Computed values

1. amorphous InGaZnO₄ quenched at 3 K/ps, In atom (neighbours O at 2.16, 2.16, 2.24 and 2.32 Å; nearest metal Zn at 3.29 Å; 1.96 Å from the defect) with the most spin in its sphere at an O vacancy (charge +1; the missing O was bonded to 1 In, 1 Ga and 1 Zn; nearest metals In at 2.0 Å, Zn at 2.0 Å, Ga at 2.6 Å, Ga at 3.2 Å and In at 3.8 Å): r²SCAN (remark: not checked against measurements; a learned potential made the glass; it may ionize in a larger cell; this method's Ga and In couplings were 30 to 70% too small in two measured radicals; the isotropic part lacks core polarization; this form is never the stable one in HSE06) A_iso(¹¹⁵In) 5262 MHz, principal ¹¹⁵In hyperfine coupling constant of least magnitude 5188 MHz, ¹¹⁵In hyperfine coupling tensor principal component (intermediate in magnitude) 5189 MHz, strongest principal hyperfine coupling to the indium-115 nucleus 5409 MHz
2. amorphous indium gallium zinc oxide with an atomic ratio of In:Ga:Zn = 2:1:3, In atom (neighbours O at 2.02, 2.06, 2.08, 2.12 and 2.65 Å; nearest metal Zn at 2.88 Å; 4.08 Å from the defect) at an O vacancy (charge +1; the missing O was bonded to 3 In and 1 Zn; nearest metals Zn at 1.9 Å, In at 2.1 Å, In at 2.6 Å, In at 2.6 Å and In at 3.2 Å): HSE06 on r2SCAN geometries (remark: not checked against measurements; a learned potential made the glass; it may ionize in a larger cell; this method's Ga and In couplings were 30 to 70% too small in two measured radicals; the isotropic part lacks core polarization; this form is never the stable one in HSE06) A_iso(¹¹⁵In) 36.5 MHz, principal ¹¹⁵In hyperfine coupling constant of least magnitude 35.1 MHz, ¹¹⁵In hyperfine coupling tensor principal component (intermediate in magnitude) 35.5 MHz, strongest principal hyperfine coupling to the indium-115 nucleus 38.9 MHz
3. amorphous In-Ga-Zn oxide (In:Ga:Zn = 4:2:3), In atom (neighbours O at 2.14, 2.19, 2.19, 2.19, 2.21 and 2.22 Å; nearest metal Zn at 3.28 Å; 3.43 Å from the defect) at interstitial H (charge 0; as H on metal; nearest metals Zn at 1.8 Å, In at 2.0 Å, Zn at 3.1 Å, In at 3.1 Å and Zn at 3.1 Å): LAK on r2SCAN geometries (remark: a learned potential made the glass; the structure isn't a minimum in HSE06; the isotropic part lacks core polarization; this form is never the stable one in HSE06) A_iso(¹¹⁵In) -53.6 MHz, principal ¹¹⁵In hyperfine coupling constant of least magnitude -52.5 MHz, ¹¹⁵In hyperfine coupling tensor principal component (intermediate in magnitude) -53.1 MHz, strongest principal hyperfine coupling to the indium-115 nucleus -55.1 MHz
4. amorphous In-Zn-O with In:Zn = 2:1, In atom (neighbours O at 2.02, 2.06, 2.07 and 2.09 Å; nearest metal Zn at 3.16 Å; 2.63 Å from the defect) at an O vacancy (charge +1; the missing O was bonded to 2 In and 2 Zn; nearest metals In at 1.8 Å, Zn at 2.3 Å, Zn at 2.6 Å, In at 2.6 Å and Zn at 3.3 Å): HSE06 on r2SCAN geometries (remark: not checked against measurements; a learned potential made the glass; it may ionize in a larger cell; this method's Ga and In couplings were 30 to 70% too small in two measured radicals; the isotropic part lacks core polarization; this form is never the stable one in HSE06) A_iso(¹¹⁵In) -22.2 MHz, principal ¹¹⁵In hyperfine coupling constant of least magnitude -20.1 MHz, ¹¹⁵In hyperfine coupling tensor principal component (intermediate in magnitude) -22.0 MHz, strongest principal hyperfine coupling to the indium-115 nucleus -24.5 MHz
5. amorphous indium gallium zinc oxide with an atomic ratio of In:Ga:Zn = 2:1:2, In atom (neighbours O at 2.10, 2.12, 2.13, 2.20, 2.21 and 2.60 Å; nearest metal Ga at 2.92 Å; 4.95 Å from the defect) at an O vacancy (charge +1; the missing O was bonded to 1 In, 1 Ga and 1 Zn; nearest metals Ga at 1.9 Å, Zn at 2.1 Å, Zn at 2.6 Å, In at 3.0 Å and Ga at 3.7 Å): r²SCAN (remark: not checked against measurements; a learned potential made the glass; this method's Ga and In couplings were 30 to 70% too small in two measured radicals; the isotropic part lacks core polarization; this form is never the stable one in HSE06) A_iso(¹¹⁵In) 104 MHz, principal ¹¹⁵In hyperfine coupling constant of least magnitude 97.0 MHz, ¹¹⁵In hyperfine coupling tensor principal component (intermediate in magnitude) 97.0 MHz, strongest principal hyperfine coupling to the indium-115 nucleus 117 MHz
6. amorphous In-Ga-O with In:Ga = 2:1, In atom (neighbours O at 2.15, 2.16, 2.19, 2.20 and 2.32 Å; nearest metal In at 3.09 Å; 2.14 Å from the defect) with the most spin in its sphere at an O vacancy (charge +1; the missing O was bonded to 4 In; nearest metals In at 2.1 Å, In at 2.2 Å, In at 2.3 Å, In at 2.7 Å and Ga at 3.6 Å): LAK on r2SCAN geometries (remark: not checked against measurements; a learned potential made the glass; the isotropic part lacks core polarization; this form is never the stable one in HSE06) A_iso(¹¹⁵In) 1927 MHz, principal ¹¹⁵In hyperfine coupling constant of least magnitude 1852 MHz, ¹¹⁵In hyperfine coupling tensor principal component (intermediate in magnitude) 1854 MHz, strongest principal hyperfine coupling to the indium-115 nucleus 2074 MHz
7. amorphous In-Ga-Zn oxide (In:Ga:Zn = 1:3:2), In atom (neighbours O at 2.05, 2.12, 2.13, 2.17 and 2.29 Å; nearest metal Ga at 3.06 Å; 5.7 Å from the defect) at an O vacancy (charge +1; the missing O was bonded to 2 Ga and 2 Zn; nearest metals Zn at 1.4 Å, Ga at 1.8 Å, Zn at 2.3 Å, Ga at 2.3 Å and Ga at 3.4 Å): HSE06 on r2SCAN geometries (remark: not checked against measurements; a learned potential made the glass; this method's Ga and In couplings were 30 to 70% too small in two measured radicals; the isotropic part lacks core polarization; this form is never the stable one in HSE06) A_iso(¹¹⁵In) 23.9 MHz, principal ¹¹⁵In hyperfine coupling constant of least magnitude 23.6 MHz, ¹¹⁵In hyperfine coupling tensor principal component (intermediate in magnitude) 23.8 MHz, strongest principal hyperfine coupling to the indium-115 nucleus 24.3 MHz
8. amorphous In-Zn-O with In:Zn = 1:2, In atom (neighbours O at 2.07, 2.12, 2.16, 2.27 and 2.30 Å; H at 2.06 Å; nearest metal Zn at 3.00 Å; 2.06 Å from the defect) at interstitial H (charge 0; as H on metal; nearest metals Zn at 1.7 Å, In at 2.1 Å, In at 2.5 Å, Zn at 2.9 Å and Zn at 3.0 Å): HSE06 on r2SCAN geometries (remark: a learned potential made the glass; the structure isn't a minimum in HSE06; this method's Ga and In couplings were 30 to 70% too small in two measured radicals; the isotropic part lacks core polarization; this form is never the stable one in HSE06) A_iso(¹¹⁵In) -184 MHz, principal ¹¹⁵In hyperfine coupling constant of least magnitude -163 MHz, ¹¹⁵In hyperfine coupling tensor principal component (intermediate in magnitude) -194 MHz, strongest principal hyperfine coupling to the indium-115 nucleus -195 MHz
9. amorphous indium gallium zinc oxide with an atomic ratio of In:Ga:Zn = 5:1:6, In atom (neighbours O at 2.18, 2.19, 2.21, 2.24 and 2.26 Å; nearest metal Zn at 3.16 Å; 4.48 Å from the defect) at interstitial H (charge 0; as H on metal; nearest metals Zn at 1.8 Å, Zn at 1.8 Å, Zn at 1.8 Å, In at 2.9 Å and Zn at 3.3 Å): HSE06 on r2SCAN geometries (remark: a learned potential made the glass; the structure isn't a minimum in HSE06; this method's Ga and In couplings were 30 to 70% too small in two measured radicals; the isotropic part lacks core polarization; this form is never the stable one in HSE06) A_iso(¹¹⁵In) -77.4 MHz, principal ¹¹⁵In hyperfine coupling constant of least magnitude -74.1 MHz, ¹¹⁵In hyperfine coupling tensor principal component (intermediate in magnitude) -78.8 MHz, strongest principal hyperfine coupling to the indium-115 nucleus -79.2 MHz
10. amorphous In-Zn-O with In:Zn = 1:1, In atom (neighbours O at 2.05, 2.14, 2.17, 2.23 and 2.42 Å; H at 2.12 Å; nearest metal Zn at 3.03 Å; 2.12 Å from the defect) at an O vacancy holding two H (charge +1; as two H on metals; the missing O was bonded to 2 In and 1 Zn; nearest metals Zn at 1.8 Å, In at 2.1 Å, In at 2.2 Å, In at 3.2 Å and In at 3.4 Å): LAK on r2SCAN geometries (remark: a learned potential made the glass; the structure isn't a minimum in HSE06; the isotropic part lacks core polarization; this form is never the stable one in HSE06) A_iso(¹¹⁵In) -52.1 MHz, principal ¹¹⁵In hyperfine coupling constant of least magnitude -49.5 MHz, ¹¹⁵In hyperfine coupling tensor principal component (intermediate in magnitude) -52.2 MHz, strongest principal hyperfine coupling to the indium-115 nucleus -54.5 MHz
11. amorphous indium gallium zinc oxide with an atomic ratio of In:Ga:Zn = 4:1:1, In atom (neighbours O at 2.07, 2.11, 2.13, 2.17, 2.19 and 2.47 Å; nearest metal In at 3.23 Å; 5.08 Å from the defect) at an O vacancy holding one H (charge 0; as H on metal; the missing O was bonded to 3 In and 1 Zn; nearest metals In at 1.9 Å, Ga at 1.9 Å, In at 2.5 Å, In at 3.0 Å and Zn at 3.0 Å): LAK on r2SCAN geometries (remark: not checked against measurements; a learned potential made the glass; the structure isn't a minimum in HSE06; it may ionize in a larger cell; the isotropic part lacks core polarization; this form is never the stable one in HSE06) A_iso(¹¹⁵In) 27.6 MHz, principal ¹¹⁵In hyperfine coupling constant of least magnitude 26.8 MHz, ¹¹⁵In hyperfine coupling tensor principal component (intermediate in magnitude) 27.1 MHz, strongest principal hyperfine coupling to the indium-115 nucleus 28.7 MHz
12. non-crystalline In₂O₃, In atom (neighbours O at 2.05, 2.10, 2.13, 2.15 and 2.27 Å; nearest metal In at 3.15 Å; 4.4 Å from the defect) at an O vacancy (charge +1; the missing O was bonded to 3 In; nearest metals In at 1.9 Å, In at 2.0 Å, In at 2.9 Å, In at 3.6 Å and In at 3.7 Å): HSE06 on r2SCAN geometries (remark: not checked against measurements; a learned potential made the glass; it may ionize in a larger cell; this method's Ga and In couplings were 30 to 70% too small in two measured radicals; the isotropic part lacks core polarization; this form is never the stable one in HSE06) A_iso(¹¹⁵In) 126 MHz, principal ¹¹⁵In hyperfine coupling constant of least magnitude 122 MHz, ¹¹⁵In hyperfine coupling tensor principal component (intermediate in magnitude) 122 MHz, strongest principal hyperfine coupling to the indium-115 nucleus 133 MHz
13. amorphous In-Ga-Zn oxide (In:Ga:Zn = 1:1:2), In atom (neighbours O at 2.10, 2.10, 2.27 and 2.32 Å; nearest metal Zn at 2.84 Å; 1.92 Å from the defect) with the most spin in its sphere at an O vacancy (charge +1; the missing O was bonded to 1 In and 3 Zn; nearest metals Zn at 1.9 Å, In at 1.9 Å, Zn at 2.3 Å, Zn at 2.5 Å and Zn at 3.5 Å): LAK on r2SCAN geometries (remark: not checked against measurements; a learned potential made the glass; the isotropic part lacks core polarization; this form is never the stable one in HSE06) A_iso(¹¹⁵In) 3375 MHz, principal ¹¹⁵In hyperfine coupling constant of least magnitude 3286 MHz, ¹¹⁵In hyperfine coupling tensor principal component (intermediate in magnitude) 3286 MHz, strongest principal hyperfine coupling to the indium-115 nucleus 3551 MHz
14. amorphous indium gallium zinc oxide with an atomic ratio of In:Ga:Zn = 2:3:1, In atom (neighbours O at 2.04, 2.06, 2.06, 2.13 and 2.64 Å; nearest metal Zn at 2.81 Å; 4.97 Å from the defect) at an O vacancy (charge +1; the missing O was bonded to 2 In and 1 Ga; nearest metals Ga at 1.8 Å, In at 2.5 Å, In at 2.5 Å, Zn at 2.9 Å and Ga at 3.0 Å): HSE06 on r2SCAN geometries (remark: not checked against measurements; a learned potential made the glass; it may ionize in a larger cell; this method's Ga and In couplings were 30 to 70% too small in two measured radicals; the isotropic part lacks core polarization; this form is never the stable one in HSE06) A_iso(¹¹⁵In) 299 MHz, principal ¹¹⁵In hyperfine coupling constant of least magnitude 293 MHz, ¹¹⁵In hyperfine coupling tensor principal component (intermediate in magnitude) 293 MHz, strongest principal hyperfine coupling to the indium-115 nucleus 310 MHz
15. amorphous indium gallium zinc oxide with an atomic ratio of In:Ga:Zn = 2:1:1, In atom (neighbours O at 2.12, 2.12, 2.17 and 2.20 Å; nearest metal Zn at 3.08 Å; 1.89 Å from the defect) with the most spin in its sphere at an O vacancy (charge +1; the missing O was bonded to 1 In, 1 Ga and 1 Zn; nearest metals Ga at 1.7 Å, In at 1.9 Å, Zn at 2.0 Å, Ga at 3.2 Å and Zn at 3.5 Å): LAK on r2SCAN geometries (remark: not checked against measurements; a learned potential made the glass; the isotropic part lacks core polarization; this form is never the stable one in HSE06) A_iso(¹¹⁵In) 1998 MHz, principal ¹¹⁵In hyperfine coupling constant of least magnitude 1924 MHz, ¹¹⁵In hyperfine coupling tensor principal component (intermediate in magnitude) 1928 MHz, strongest principal hyperfine coupling to the indium-115 nucleus 2142 MHz
16. amorphous In-Ga-O with In:Ga = 3:1, In atom (neighbours O at 2.09, 2.13, 2.14, 2.15 and 2.24 Å; nearest metal Ga at 2.98 Å; 2.21 Å from the defect) at an O vacancy (charge +1; the missing O was bonded to 1 In and 2 Ga; nearest metals Ga at 1.7 Å, Ga at 2.2 Å, In at 2.2 Å, In at 3.2 Å and Ga at 3.2 Å): LAK on r2SCAN geometries (remark: not checked against measurements; a learned potential made the glass; the isotropic part lacks core polarization; this form is never the stable one in HSE06) A_iso(¹¹⁵In) 218 MHz, principal ¹¹⁵In hyperfine coupling constant of least magnitude 181 MHz, ¹¹⁵In hyperfine coupling tensor principal component (intermediate in magnitude) 185 MHz, strongest principal hyperfine coupling to the indium-115 nucleus 288 MHz
17. amorphous In-Zn-O with In:Zn = 1:3, In atom (neighbours O at 2.06, 2.20, 2.20, 2.22 and 2.24 Å; nearest metal Zn at 3.39 Å; 5.4 Å from the defect) at an O vacancy (charge +1; the missing O was bonded to 1 In and 3 Zn; nearest metals In at 1.9 Å, Zn at 2.2 Å, Zn at 2.5 Å, Zn at 2.5 Å and In at 3.3 Å): LAK on r2SCAN geometries (remark: not checked against measurements; a learned potential made the glass; it may ionize in a larger cell; the isotropic part lacks core polarization; this form is never the stable one in HSE06) A_iso(¹¹⁵In) 91.0 MHz, principal ¹¹⁵In hyperfine coupling constant of least magnitude 90.0 MHz, ¹¹⁵In hyperfine coupling tensor principal component (intermediate in magnitude) 91.0 MHz, strongest principal hyperfine coupling to the indium-115 nucleus 91.0 MHz
18. amorphous In-Ga oxide (In:Ga = 1:2), In atom (neighbours O at 2.10, 2.11, 2.12, 2.14 and 2.15 Å; nearest metal Ga at 2.93 Å; 4.26 Å from the defect) at an O vacancy holding two H (charge +1; as two H on metals; the missing O was bonded to 1 In and 2 Ga; nearest metals Ga at 1.8 Å, In at 2.4 Å, In at 3.1 Å, Ga at 3.3 Å and Ga at 3.4 Å): HSE06 on r2SCAN geometries (remark: a learned potential made the glass; this method's Ga and In couplings were 30 to 70% too small in two measured radicals; the isotropic part lacks core polarization; this form is never the stable one in HSE06) A_iso(¹¹⁵In) 16.0 MHz, principal ¹¹⁵In hyperfine coupling constant of least magnitude 14.5 MHz, ¹¹⁵In hyperfine coupling tensor principal component (intermediate in magnitude) 14.5 MHz, strongest principal hyperfine coupling to the indium-115 nucleus 18.9 MHz
19. amorphous indium gallium zinc oxide with an atomic ratio of In:Ga:Zn = 5:1:3, In atom (neighbours O at 2.01, 2.06, 2.23 and 2.25 Å; nearest metal Zn at 3.15 Å; 2.1 Å from the defect) at an O vacancy (charge +1; the missing O was bonded to 3 In and 1 Zn; nearest metals In at 1.9 Å, In at 2.1 Å, In at 2.7 Å, Zn at 2.7 Å and In at 3.6 Å): HSE06 on r2SCAN geometries (remark: not checked against measurements; a learned potential made the glass; it may ionize in a larger cell; this method's Ga and In couplings were 30 to 70% too small in two measured radicals; the isotropic part lacks core polarization; this form is never the stable one in HSE06) A_iso(¹¹⁵In) 503 MHz, principal ¹¹⁵In hyperfine coupling constant of least magnitude 465 MHz, ¹¹⁵In hyperfine coupling tensor principal component (intermediate in magnitude) 470 MHz, strongest principal hyperfine coupling to the indium-115 nucleus 574 MHz
20. amorphous In-Ga-O with In:Ga = 1:1, In atom (neighbours O at 2.12, 2.15, 2.18, 2.20, 2.26 and 2.34 Å; nearest metal Ga at 3.05 Å; 4.8 Å from the defect) at an O vacancy (charge +1; the missing O was bonded to 1 In and 2 Ga; nearest metals Ga at 1.7 Å, Ga at 1.8 Å, In at 2.5 Å, In at 3.5 Å and In at 3.8 Å): r²SCAN (remark: not checked against measurements; a learned potential made the glass; this method's Ga and In couplings were 30 to 70% too small in two measured radicals; the isotropic part lacks core polarization; this form is never the stable one in HSE06) A_iso(¹¹⁵In) 68.8 MHz, principal ¹¹⁵In hyperfine coupling constant of least magnitude 66.8 MHz, ¹¹⁵In hyperfine coupling tensor principal component (intermediate in magnitude) 67.4 MHz, strongest principal hyperfine coupling to the indium-115 nucleus 72.2 MHz
21. amorphous indium gallium zinc oxide with an atomic ratio of In:Ga:Zn = 3:2:1, In atom (neighbours O at 2.04, 2.05, 2.12 and 2.34 Å; nearest metal Ga at 3.15 Å; 2.19 Å from the defect) at an O vacancy (charge +1; the missing O was bonded to 2 In and 2 Ga; nearest metals Ga at 1.8 Å, Ga at 1.9 Å, In at 2.2 Å, In at 2.4 Å and Ga at 3.5 Å): HSE06 on r2SCAN geometries (remark: not checked against measurements; a learned potential made the glass; this method's Ga and In couplings were 30 to 70% too small in two measured radicals; the isotropic part lacks core polarization; this form is never the stable one in HSE06) A_iso(¹¹⁵In) -30.2 MHz, principal ¹¹⁵In hyperfine coupling constant of least magnitude -23.4 MHz, ¹¹⁵In hyperfine coupling tensor principal component (intermediate in magnitude) -33.4 MHz, strongest principal hyperfine coupling to the indium-115 nucleus -33.8 MHz
22. amorphous In-Ga-Zn oxide (In:Ga:Zn = 10:1:1), In atom (neighbours O at 2.13, 2.14, 2.14, 2.15 and 2.24 Å; nearest metal Ga at 3.26 Å; 5.5 Å from the defect) at an O vacancy holding one H (charge 0; as H on metal; the missing O was bonded to 3 In; nearest metals In at 2.1 Å, In at 2.1 Å, In at 3.1 Å, In at 3.7 Å and Ga at 3.7 Å): HSE06 on r2SCAN geometries (remark: not checked against measurements; a learned potential made the glass; it may ionize in a larger cell; this method's Ga and In couplings were 30 to 70% too small in two measured radicals; the isotropic part lacks core polarization; this form is never the stable one in HSE06) A_iso(¹¹⁵In) 181 MHz, principal ¹¹⁵In hyperfine coupling constant of least magnitude 177 MHz, ¹¹⁵In hyperfine coupling tensor principal component (intermediate in magnitude) 178 MHz, strongest principal hyperfine coupling to the indium-115 nucleus 189 MHz
23. amorphous indium gallium zinc oxide with an atomic ratio of In:Ga:Zn = 1:2:1, In atom (neighbours O at 2.10, 2.16, 2.21, 2.22, 2.25 and 2.34 Å; nearest metal Zn at 2.92 Å; 2.89 Å from the defect) at interstitial H (charge 0; as H on metal; nearest metals Zn at 1.7 Å, Ga at 2.5 Å, Ga at 2.8 Å, Ga at 2.9 Å and In at 2.9 Å): LAK on r2SCAN geometries (remark: a learned potential made the glass; the isotropic part lacks core polarization; this form is never the stable one in HSE06) A_iso(¹¹⁵In) -26.7 MHz, principal ¹¹⁵In hyperfine coupling constant of least magnitude -25.2 MHz, ¹¹⁵In hyperfine coupling tensor principal component (intermediate in magnitude) -26.6 MHz, strongest principal hyperfine coupling to the indium-115 nucleus -28.3 MHz
24. amorphous indium gallium zinc oxide with an atomic ratio of In:Ga:Zn = 3:1:2, In atom (neighbours O at 2.13, 2.16, 2.22, 2.26 and 2.36 Å; nearest metal Zn at 3.09 Å; 2.0 Å from the defect) with the most spin in its sphere at an O vacancy (charge +1; the missing O was bonded to 1 In and 2 Zn; nearest metals In at 2.0 Å, Zn at 2.1 Å, Zn at 2.2 Å, In at 3.3 Å and Ga at 3.5 Å): HSE06 on r2SCAN geometries (remark: not checked against measurements; a learned potential made the glass; this method's Ga and In couplings were 30 to 70% too small in two measured radicals; the isotropic part lacks core polarization; this form is never the stable one in HSE06) A_iso(¹¹⁵In) 2923 MHz, principal ¹¹⁵In hyperfine coupling constant of least magnitude 2847 MHz, ¹¹⁵In hyperfine coupling tensor principal component (intermediate in magnitude) 2851 MHz, strongest principal hyperfine coupling to the indium-115 nucleus 3072 MHz